{"compound": "AgHf2", "space_group": "I4/mmm", "system": "isolated Al impurity", "method": "DFT-r2SCAN", "remark": "it replaces Ag; with a chemical potential of -0.32 eV for the replaced atom", "heat of solution ΔH_sol from the pure element [eV]": -0.64}
{"compound": "MnAl10", "space_group": "Fd-3m", "system": "(100) surface, ending in half a plane of Al over 2 Al", "method": "DFT-r2SCAN", "average surface formation energy [J m-2]": 1.06, "average of the principal surface stresses (mean of both faces, tension positive) [N/m]": 2.0}
{"compound": "Ti5Se3Te", "space_group": "I4/m", "system": "substitutionally disordered alloy", "method": "DFT-r2SCAN", "avg. NN spacing (Ti–Se) [Å]": 2.64, "avg. NN spacing (Ti–Te) [Å]": 2.79}
{"compound": "VBiO4", "space_group": "Pbcn", "system": "antisite vanadium on the Bi sublattice", "method": "DD-RSH-CAM", "E(+/2+) - E_VBM [eV]": 0.58, "E_CBM - E(+/2+) [eV]": 3.93, "E(0/+) - E_VBM [eV]": 1.92, "E_CBM - E(0/+) [eV]": 2.58, "E(−/0) - E_VBM [eV]": 3.62, "E_CBM - E(−/0) [eV]": 0.89}